[r²SCAN] tetragonal K2CaThF8 [I-4m2, tetragonal]: calculated band gap = 7.55 eV
[HSE06] trigonal BiS [P-3m1, trigonal]: calculated band gap = 0.00 eV
[HSE06] Rb3La2NpSe6 [C2/m]: calculated band gap = 2.08 eV
[HSE06] monoclinic TlAg2CdCl8 [P2/m, monoclinic]: calculated band gap = 0.60 eV
[r2SCAN+U] trigonal SrCoOsO6 [P312, trigonal]: calculated band gap = 0.61 eV
[r²SCAN] orthorhombic Na2HgPuO6 [Pnnm, orthorhombic]: calculated band gap = 0.00 eV
[r²SCAN] orthorhombic Pt2Zn [Pnma, orthorhombic]: calculated band gap = 0.00 eV
[HSE06] Cs2La2HfSe6 [C2/m]: calculated band gap = 2.66 eV